Simulation summary

(110) Hf₂NbCN₂ surface [I4mm], slab thickness = 11.2 Å by vdW-DF3-opt1 → work function φ 3.18 eV
(101̄0) MoPt₅ surface [P6̄2m], slab thickness = 16.6 Å by r²SCAN+SOC → work function φ 5.28 eV
Pt4SSe7 [P3m1], neutral Li interstitial, 36-atom cell by rVV10 → DOS within ~0.4 eV of E_F 0.322 states/eV per atom
Cs2PdH2 [Pnnm], (001) surface, 10.8 Å film by PBEsol → valence band maximum below the vacuum level 2.99 eV
Sc₃Cu₄Sn₂ [P31m], Pt incorporated on the Cu sublattice (9-fold site), 1 of 12 replaced by r2SCAN → cell parameter a 6.680 Å, c-axis lattice parameter 4.192 Å, ⟨d⟩ from the doped site to its 9 NNs 2.649 Å, lattice volume change on a per-atom basis 1.120 %
(112̄0) Mg₄IrPtAl₂ surface [P6̄m2], slab thickness = 6.5 Å by HSE06 (remark: doubtful) → DOS within ~0.2 eV of E_F 0.402 states/eV per atom
InGaAl₂O₆ [R3̄], neutral missing In atom, 40-atom supercell by r2SCAN → mean outward displacement of first-shell atoms from the defect site 0.077 Å, largest displacement magnitude among host-lattice atoms 0.093 Å
Sc₈CoAu₅Cu₂ [I4/mmm] by PET-OMat-S (machine-learned potential) → VRH shear modulus G 30.93 GPa, isotropic Young's modulus in the Voigt–Reuss–Hill (VRH) scheme 83.87 GPa, maximum zone-centre phonon frequency ω_max of the modelled cell 250.1 cm^-1, alloy formation enthalpy from the P4/mmm parent compounds Sc₄Au₃Cu and Sc₄Co₃Cu 13.88 meV/atom, Hill-averaged Poisson ratio 0.356, isotropic aggregate V_P 4.022 km/s
Si₈C₇Ge [F4̄3m] by r2SCAN → cell parameter a 9.032 Å
stishovite (silicon dioxide) [P4₂/mnm], (100)-oriented surface, slab thickness = 8.4 Å by r2SCAN → average nearest-neighbor distance ⟨d_NN⟩ 1.728 Å, extent of the slab's atomic coordinates along the surface normal 8.058 Å, shortest nearest-neighbor distance 1.683 Å
(001) Pd₆Au₅Al surface [Immm], slab thickness = 6.2 Å by r2SCAN → average nearest-neighbor distance ⟨d_NN⟩ 2.628 Å, extent of the slab's atomic coordinates along the surface normal 4.692 Å, shortest nearest-neighbor distance 2.518 Å
Cs4IrO4 [C2/m], (010) surface, 10.0 Å film by HSE06 (remark: doubtful) → valence band maximum below the vacuum level 3.83 eV